Calculated properties

HSEsol predicts that Nb₃Rh (space group No. 225) (remark: doubtful: it includes the strain energy of another functional's geometry) has a relative total energy (Pm3̄n phase taken as zero) of 109.2 meV per atom.